Computed values

Calculations on a neutral H interstitial in FeNi7 (I4/mmm) (32-atom cell) with PBEsol yield a largest host-atom relaxation distance of 0.037 Å.

With r2SCAN+D3(BJ), we obtain for the Br(i) (q = 0) defect in Al2Te2ClBr (No. 8) (36 atoms per supercell) a largest host-atom relaxation distance of 2.318 Å.

With r2SCAN, we obtain for the H(i) (q = 0) defect in Pd5YCaGe2 (No. 123) (36 atoms per supercell) a largest host-atom relaxation distance of 0.137 Å.

Calculations on the Cu(i) (q = 0) defect in CuPS (No. 62) (24 atoms per supercell) with r2SCAN yield a largest host-atom relaxation distance of 0.167 Å.